Computed values

With PET-OMat-S (machine-learned potential), we obtain for GaAl4As5 (R3m) a cell volume per atom of 23.6 Å³/atom. Calculations on W3NbC4 (P4/mmm) with MACE-MPA-0 (machine-learned potential) yield a cell volume per atom of 10.8 Å³/atom. Calculations on Al4P2BiSb (Pmm2) (+2.4% uniaxial strain along [010]) with PBEsol yield a cell volume per atom of 25.3 Å³/atom. Calculations on NiHgF3 (Pm-3m) (spins alternating (111) planes) with PBEsol yield a cell volume per atom of 12.6 Å³/atom.